Simulation summary

Calculations on the etch step (*O)2SiF2 + HF(g) + H2O(g) → (*O)SiF3 + *OH + H2O(g) (HF breaking the Si-O back bond, with H2O as the proton's relay) on amorphous SiO2 surface bearing 4.1 OH per square nanometre (starting geometry around one Si atom: Si-F bonds of 1.58 and 1.58 Å, Si-O bonds of 1.59 and 1.61 Å, in a cell of 1.45 nm²) with ωB97M-V//r2SCAN+rVV10 with a CCSD(T) cluster correction (remark: r2SCAN+rVV10 missed its lab check on barriers; one patch of a glass that a learned potential made; one site of one small amorphous model; the reference surface relaxed to a lower form; the surface is metastable, as it has a lower form) yield an intrinsic barrier from the adsorbed state of 0.81 eV, a transition-state energy vs. reactants at infinite separation of -0.32 eV and a reverse reaction barrier with an intermediate as the initial state of 0.66 eV.

Calculations on the etch step (*Si)3SiH + I(g) → (*Si)3Si• + HI(g) (I• taking H) on H/Si(111) at a coverage of one H on every top-layer Si atom (A_cell = 1.15 nm²) with rev-vdW-DF2//r2SCAN+rVV10 (remark: r2SCAN+rVV10 missed its lab check on barriers; semilocal DFT tends to lower or remove radicals' barriers; the saddle may be that of another motion) yield a ΔE‡ relative to the adsorbed reactants of 0.43 eV and an effective barrier (largest energy rise from an earlier to a later state along the pathway, including desorption) of 0.63 eV.